First-principles data

crystal  space group  system  theory  remark  maximum zone-center phonon frequency (no LO-TO splitting) [cm⁻¹]
PbSiGe2  C2/m  +2% uniaxial strain along [010]  PET-OMat-S (machine-learned potential)  without LO-TO splitting  347
TiAuAl  F-43m  -  PET-MAD-S 1.6 (machine-learned potential)  without LO-TO splitting  263
SrVF6  R-3m  (11-20) in-plane biaxial strain of +2%  DFT-HSE06  doubtful: the cells may differ in a second way, such as a distortion that only some of them made, so their differences needn't come from the stated change; without LO-TO splitting  643
gallium dibromide  C2/m  -  HSE06+D3  without LO-TO splitting  323